First-principles data

Calculations on a pair made of hydrogen at an interstitial site and a boron substitutional on gallium in ZB gallium arsenide (charge +1, Cs symmetry, local vibrational mode: the 2nd highest of 6, shared by the defect's B and H) with DFT (r2SCAN) (remark: the structure may be metastable in r2SCAN) yield a share of the mode's kinetic energy (on the defect's H) of 0.67, a share of the mode's kinetic energy (on the defect's B) of 0.30 and an angle of the motion from a ⟨111⟩ direction (for the defect's H) of 17 degrees. With DFT (r2SCAN), we obtain for a magnesium substitutional on gallium in wurtzite gallium nitride [#186] (charge -1, C3v symmetry, local vibrational mode: the highest of 2, 2-fold degenerate, in a phonon gap) a share of the mode's kinetic energy (on the defect's Mg) of 0.41, a share of the mode's kinetic energy (on a nearby Ga, the highest in share of 5 such) of 0.05, a share of the mode's kinetic energy (on a nearby Ga, the 2nd highest in share of 5 such) of 0.05, a share of the mode's kinetic energy (on a nearby Ga, the 3rd highest in share of 5 such) of 0.05, a share of the mode's kinetic energy (on a nearby Ga, the 4th highest in share of 5 such) of 0.04 and a share of the mode's kinetic energy (on a nearby Ga, the 5th highest in share of 5 such) of 0.03. Calculations on a pair made of a zinc vacancy and an aluminum substitutional on zinc in cubic zinc sulfide (charge -1, Cs symmetry, local vibrational mode: the highest of 5 found about its light atoms, mainly a stretch of S-Al) with DFT (r2SCAN) (remark: the defect has a further local mode, which wasn't calculated) yield a share of the mode's kinetic energy (on the defect's Al) of 0.60, a share of the mode's kinetic energy (on an S 2.21 Å from the defect's Al) of 0.35 and an angle of the motion from a ⟨111⟩ direction (for the defect's Al) of 2 degrees. With DFT (r2SCAN), we obtain for a pair made of a nitrogen substitutional on oxygen and a nitrogen substitutional on oxygen in alpha-alumina [#167] (charge +1, C1 symmetry, local vibrational mode: the only one, mainly a stretch of N-N) a share of the mode's kinetic energy (on the other of the defect's two N) of 0.49, a share of the mode's kinetic energy (on one of the defect's two N) of 0.44, a share of the mode's kinetic energy (on an Al 1.84 Å from the defect's N) of 0.02 and an angle of the motion from the c axis (for the other of the defect's two N) of 32 degrees. Calculations on C on O's site next to Y on Zr's site in monoclinic ZrO2 [P21/c] (charge +3, at a 3-fold site of O, C1 symmetry, local vibrational mode: the highest of 3, mainly a stretch of O-C) with DFT (r2SCAN) yield a share of the mode's kinetic energy (on the defect's C) of 0.61, a share of the mode's kinetic energy (on an O 1.30 Å from the defect's C) of 0.33 and a share of the mode's kinetic energy (on an O 1.32 Å from the defect's C) of 0.06. With DFT (r2SCAN), we obtain for a pair made of an oxygen substitutional on sulfur and an oxygen substitutional on sulfur in 2H-molybdenum disulfide (2H polytype, at the measured lattice, charge 0, D3h symmetry, local vibrational mode: the 4th highest of 4, mostly of atoms other than the defect's O and O, in a phonon gap) a share of the mode's kinetic energy (on a Mo 2.06 Å from the defect's O, the highest in share of 3 such) of 0.22, a share of the mode's kinetic energy (on a Mo 2.06 Å from the defect's O, the 2nd highest in share of 3 such) of 0.21 and a share of the mode's kinetic energy (on a Mo 2.06 Å from the defect's O, the 3rd highest in share of 3 such) of 0.20. With DFT (r2SCAN), we obtain for F on O's site next to Si on Ge's site in alpha-quartz GeO2 [P3121] (charge +1, C1 symmetry, local vibrational mode: the 7th highest of 9, in a phonon gap) a share of the mode's kinetic energy (on a nearby O) of 0.19, a share of the mode's kinetic energy (on a Ge 3.18 Å from the defect's F) of 0.13, a share of the mode's kinetic energy (on an O 1.62 Å from the defect's Si, the highest in share of 3 such) of 0.10, a share of the mode's kinetic energy (on a nearby Ge) of 0.10, a share of the mode's kinetic energy (on an O 1.62 Å from the defect's Si, the 2nd highest in share of 3 such) of 0.08 and a share of the mode's kinetic energy (on the defect's Si) of 0.08. Calculations on Ta on Hf's site next to interstitial H in HfO2 [Pca21] (charge 0, C1 symmetry, local vibrational mode: the 3rd highest of 3) with DFT (r2SCAN) yield a share of the mode's kinetic energy (on the defect's H) of 0.94 and a share of the mode's kinetic energy (on an O 2.21 Å from the defect's H) of 0.02. Calculations on a pair made of a zinc vacancy and an aluminum substitutional on zinc in zinc telluride [#216] (charge -1, Cs symmetry, local vibrational mode: the highest of 3, mainly a stretch of Te-Al) with DFT (r2SCAN) yield a share of the mode's kinetic energy (on the defect's Al) of 0.88, a share of the mode's kinetic energy (on a Te 2.60 Å from the defect's Al) of 0.08 and an angle of the motion from a ⟨111⟩ direction (for the defect's Al) of 13 degrees. With DFT (r2SCAN), we obtain for a vacancy of As next to interstitial H in zinc-blende AlAs [F-43m] (charge -1, Cs symmetry, local vibrational mode: the 2nd highest of 5, a bend or wag of H across its bonds to Al and Al) a share of the mode's kinetic energy (on the defect's H) of 0.94 and an angle of the motion from a ⟨110⟩ direction (for the defect's H) of 1 degrees. With DFT (r2SCAN), we obtain for a pair made of oxygen at an interstitial site and substitutional sulfur in diamond-cubic germanium (at the measured lattice, charge +1, Cs symmetry, local vibrational mode: the 2nd highest of 3) (remark: the cell may be too small) a share of the mode's kinetic energy (on the defect's O) of 0.59, a share of the mode's kinetic energy (on a Ge 1.76 Å from the defect's O) of 0.20, a share of the mode's kinetic energy (on a Ge 1.80 Å from the defect's O) of 0.20 and an angle of the motion from a ⟨111⟩ direction (for the defect's O) of 14 degrees. With DFT (r2SCAN), we obtain for a pair made of a magnesium substitutional on silicon and an arsenic substitutional on silicon in 4H-silicon carbide [#186] (4H polytype, charge -1, C1 symmetry, local vibrational mode: the highest of 5, mostly of atoms other than the defect's Mg) (remark: the structure may be metastable in r2SCAN; may lie within the host's longitudinal optical band) a share of the mode's kinetic energy (on a C 2.06 Å from the defect's Mg) of 0.30 and a share of the mode's kinetic energy (on a C 2.07 Å from the defect's Mg) of 0.29.